{"formula": "molybdenum cluster containing 4 atoms, supported on iridium(111)", "case": "unreacted on the surface", "xc": "RPBE", "remark": "the same calculation in r2SCAN+rVV10 missed its lab check; rests on an intact structure that is metastable against reacting with the surface", "energy of the heaped or upright form less the flat-lying form [eV]": 1.24}
{"formula": "Mo(110)-(2×1)-O (θ = 1/2, 3-fold hollow sites)", "case": "O atom (in CHO2; bonded to C, and to 2 Mo of the surface) of reacted HCOOH (split into CHO2 (on Mo) and H (on O)), adsorbed at a surface density of 0.89 × 10¹⁴ per cm²", "xc": "r²SCAN on r²SCAN+rVV10 geometries", "remark": "other products may be lower", "initial-state Bader charge of O (no core hole) [e]": -1.22, "atoms-in-molecules (AIM) charge on O with the core vacancy present and its charge counted [e]": -0.76, "increase in the adsorbate's Bader electron population with the core hole (an overestimate of the charge transfer)": 0.58}